Calculated properties

When wurtzite-phase GaN ((0001) layer biaxially strained by +1%) is calculated with r²SCAN (remark: the same calculation in r2SCAN+rVV10 missed its lab check), the high-frequency dielectric constant perpendicular to the c axis is 5.46 and the electronic dielectric constant along [0001] is 5.54.